Computed values

With rev-vdW-DF2, we obtain for a sheet of PbBrI [R3m] (1 layer) a mean distance to the closest neighbouring atom of 3.127 Å, an out-of-plane distance between the outermost atoms of 3.613 Å and a lattice parameter along the a axis of 4.479 Å. With GGA-PBEsol, we obtain for FeCoNi [C2/m] a heat of formation of 0.00 eV atom⁻¹.